[PBEsol on HSE06 geometries] wurtzite GaN [P63mc], W on Ga's site, charge +2, spin 1/2, about Cs symmetry, nucleus: Ga with 4 N at 1.91 to 2.06 Å, 3.2 Å from the atom with the most spin, mean of 2 alike: ⁶⁹Ga quadrupole coupling constant = 35.8 MHz, net spin within the atom's Voronoi cell = 0.005 electrons